Relaxed structures from a DFT study of a 6-layer stack of WSe2 in AbA CaC AbA BcB AbA BcB stacking; sites lettered from the bottom, anions in capitals

They can include metastable forms, forms that only their symmetry keeps from distorting, and reference structures, such as a clean host or a free molecule. Many lattices were held, and may come from another functional.

A free-standing sheet (12 Se and 6 W atoms), relaxed in r2SCAN+rVV10:
18
Lattice="2.8606 -1.6516 0 2.8606 1.6516 0 0 0 51" pbc="T T F"
Se 0 0 7.318
W 1.907 0 8.986
Se 0 0 10.653
Se 3.814 0 13.93
W 0 0 15.597
Se 3.814 0 17.265
Se 0 0 20.532
W 1.907 0 22.199
Se 0 0 23.868
Se 1.907 0 27.133
W 3.814 0 28.8
Se 1.907 0 30.468
Se 0 0 33.734
W 1.907 0 35.402
Se 0 0 37.07
Se 1.907 0 40.348
W 3.814 0 42.015
Se 1.907 0 43.682

A free-standing sheet (12 Se and 6 W atoms), relaxed in rev-vdW-DF2:
18
Lattice="2.857 -1.6495 0 2.857 1.6495 0 0 0 51" pbc="T T F"
Se 0 0 7.413
W 1.905 0 9.099
Se 0 0 10.787
Se 3.809 0 13.971
W 0 0 15.66
Se 3.809 0 17.348
Se 0 0 20.532
W 1.905 0 22.219
Se 0 0 23.908
Se 1.905 0 27.093
W 3.809 0 28.78
Se 1.905 0 30.468
Se 0 0 33.652
W 1.905 0 35.34
Se 0 0 37.028
Se 1.905 0 40.213
W 3.809 0 41.9
Se 1.905 0 43.587

A free-standing sheet (12 Se and 6 W atoms), relaxed in optB86b-vdW:
18
Lattice="2.855 -1.6483 0 2.855 1.6483 0 0 0 51" pbc="T T F"
Se 0 0 7.376
W 1.903 0 9.063
Se 0 0 10.751
Se 3.807 0 13.949
W 0 0 15.638
Se 3.807 0 17.327
Se 0 0 20.525
W 1.903 0 22.212
Se 0 0 23.902
Se 1.903 0 27.099
W 3.807 0 28.788
Se 1.903 0 30.476
Se 0 0 33.673
W 1.903 0 35.362
Se 0 0 37.051
Se 1.903 0 40.249
W 3.807 0 41.937
Se 1.903 0 43.624

A free-standing sheet (12 Se and 6 W atoms), relaxed in LDA:
18
Lattice="2.8167 -1.6262 0 2.8167 1.6262 0 0 0 51" pbc="T T F"
Se 0 0 7.757
W 1.878 0 9.428
Se 0 0 11.1
Se 3.756 0 14.179
W 0 0 15.852
Se 3.756 0 17.525
Se 0 0 20.611
W 1.878 0 22.283
Se 0 0 23.957
Se 1.878 0 27.044
W 3.756 0 28.716
Se 1.878 0 30.389
Se 0 0 33.475
W 1.878 0 35.148
Se 0 0 36.821
Se 1.878 0 39.9
W 3.756 0 41.572
Se 1.878 0 43.243
